Calculated properties

At the r²SCAN on r²SCAN+rVV10 geometries level, a surface Ir atom (bonded to 9 Ir, and to Cl of the adsorbate; level with the adsorbate-free surface's top heavy atom; one of 3 alike) beside the adsorbed product of the step AlCl3 → AlCl2* + Cl* on bare Ir(111) slab (adsorbed at a surface density of 0.98 × 10¹⁴ per cm²) (remark: the product may have lower forms) shows an Ir Bader charge (ground state) of 0.05 e, a Q$_{Bader}$ of Ir (final state, incl. core-hole charge) of -0.10 e and an initial-state Ir 4f7/2 CLS range over like atoms (max − min) of 0.05 eV.